Crystal; Symmetry; Case; Functional; Remark; ω_max(Γ) [cm^-1]; expt.
lead strontium hafnium oxide PbSrHf2O6; Amm2, No. 38; -; LDA; without LO-TO splitting; 800; -
Zr4GeO10; R-3m, No. 166; -; SevenNet-l3i5 (machine-learned potential); without LO-TO splitting; 599; -
HLuO2; Pmn2_1, No. 31; -; PBEsol; without LO-TO splitting; 2658; -
C15 ScAl2; -; -; r2SCAN; without LO-TO splitting; 474; -
aluminum telluride Al3Te4; Fd-3m, No. 227; in the unit cell of In3Te4; PBEsol; without LO-TO splitting; 248; -
chalcopyrite CGSe; I-42d, No. 122; uniaxial strain ∥ [001]: +0.5%; PBEsol+D3(BJ); without LO-TO splitting; 257; unstrained CuGaSe2 (chalcopyrite, I-42d): highest zone-centre phonon = 273 cm⁻¹ (single crystal, E mode, Raman)
Ti2AlC MAX phase; P63/mmc; -; r2SCAN; without LO-TO splitting; 650; -
scandium gallium nitride Sc5GaN6; P4/mmm, No. 123; in the unit cell of Sc5InN6; PET-OMat-S+D3(BJ) (machine-learned potential); without LO-TO splitting; 644; -